Simulation summary

## substitutional Si on the Hf site near the interface of orthorhombic Hf0.5Zr0.5O2(100) on amorphous SiO2, 4.5 Å into the orthorhombic Hf0.5Zr0.5O2 from interface 1, at a site bonded to 7 O
HSE06 results
remark: one site in one model; shallow levels aren't counted
thermodynamically stable charge state at EF = E_VBM of orthorhombic Hf0.5Zr0.5O2: 0.00 e
lowest-energy charge state with the Fermi level at the conduction-band minimum of orthorhombic Hf0.5Zr0.5O2: -2 e

## O vacancy with 2 N in place of 2 O beside it near the interface of orthorhombic Hf0.5Zr0.5O2(100) on amorphous Al2O3, 0.0 Å into the amorphous Al2O3 from interface 1
HISS results
remark: one site in one model; shallow levels aren't counted; involves a charge at which two N have bonded as N2 or its anion; the defect moves or rebonds away from this site; a nearby site is lower; a lower state of another sort isn't counted; includes a wider rearrangement of the stack; its depth differs with its charge
thermodynamically stable charge state at EF = E_VBM of orthorhombic Hf0.5Zr0.5O2: 6 e
lowest-energy charge state with the Fermi level at the conduction-band minimum of orthorhombic Hf0.5Zr0.5O2: -2 e